Computed values

Compound; Space group; System; Method; Remark; Mean electron mass [m_e]; measured
Sc2GaN3; Cm; same cell size and shape as In2GaN3; DFT (PBE); -; 0.39; -
SnCdTe2; -; sheet; DFT (PBE); -; 0.32; -
ordered Sc0.8In0.2N; I4/mmm; -; DFT (PBE); doubtful: the gap is so narrow that the bands may be inverted; 0.24; -
TiO2; P63/mmc; -; DFT-LDA; -; 0.95; TiO2 (anatase, I41/amd): electron mass = 1 m_e (approximate)
WMo3Se3S3Te2; Pm; -; PBE+D3(BJ); -; 0.49; -
Zn3S2Te; I-4m2; -; DFT (PBE); -; 0.13; -
NaSb; P2_1/c; -; r²SCAN+rVV10; -; 0.30; -
Na4CaTe2Cl2; I4/mmm; -; DFT (PBE); -; 0.29; -
InS; -; two-dimensional (2D) nanosheet, ε_biax = -1% in plane; DFT-LDA; -; 0.36; -
BaCaHf2O6; Fm-3m; on the lattice of BaCaTi2O6; vdW-DF-cx; -; 0.42; -
LiNbO3; C2/m; -; DFT-LDA; doubtful: the k-points may have missed a band edge, or a crossing of bands; 4.85; -
GaAl7N8; P3m1; -; DFT (PBE); -; 0.31; -
Ge2SnN4; R3m; -; DFT (PBEsol); -; 0.15; -
Cd3S2Se; Cm; (100) in-plane biaxial strain of -1.5%; TPSS; -; 0.12; -
ordered In0.5Ga0.5N; Cm; uniaxially strained by +1.6% along [100]; DFT (PBE); doubtful: the gap is so narrow that the bands may be inverted; 0.05; -
Ge2SbBiS5; P3m1; -; DFT-LDA; -; 0.22; -
CaCd2P2; P-3m1; -; DFT (PBEsol); -; 0.11; -
InScZnO4; R3m; -; DFT (PBEsol); -; 0.26; -
wurtzite SiC; -; +1.5% biaxial strain in (0001), no Poisson relaxation; DFT-LDA; -; 0.36; unstrained SiC (phase not stated): electron mass = 0.6 m_e (mean value)
HfSiC2; P3m1; -; DFT (PBE); -; 0.34; -
HfSn2SiO8; P3m1; -; DFT (PBEsol); -; 0.69; -
TiSiO4; Cmmm; -; MS2; -; 0.86; -
LiSbO3; R-3; same cell size and shape as LiBiO3; DFT (PBEsol); -; 0.39; -
Ga2B2N3As; Pmm2; at a pressure of 1 GPa; rVV10; -; 0.30; -